Calculated properties

1. tetragonal HfTiN2O (I4mm): PBEsol ε_s 24.8
2. Sn3GeO8 (P-4m2), at 10 GPa: PBEsol ε_s 11.8